{"formula": "In₃Al₃P₄As₂", "sg": "P3m1", "xc": "r2SCAN", "hole mass (harmonic mean over directions) [m_e]": 0.288}
{"formula": "MgHg₂Zn₂Te₅", "sg": "C222₁", "xc": "PET-OMat-S (machine-learned potential)", "formation energy [eV/atom]": -0.42}